Within r2SCAN, Co at the coincidence interface of Ir(111) with N-terminated wurtzite AlN(000-1) (one solute atom per 0.77 nm², matched at 4:3 surface cells, rotated by 30°, AlN strained by 1% and 1%) (remark: not checked against measurements; an idealized interface, with no sites tried inside the AlN; the fracture surfaces are metastable; includes a transfer of charge that parted faces wouldn't have) is found to have a free-surface segregation energy, solute on the AlN fracture surface, referenced to a substitutional site in bulk iridium (negative if bound) of -0.88 eV.